Computed values

Calculations on AlNi2Ta2 (space group P4/mbm) with EAM (force field) yield a second-order elastic constant C44 of 99.97 GPa, a Poisson's ratio νH in the Hill approximation of 0.341, a longitudinal wave velocity of the polycrystalline aggregate of 5.021 km/s, a transverse acoustic velocity vT in polycrystalline form of 2.465 km/s and a Debye temperature from elastic constants of 335.4 K.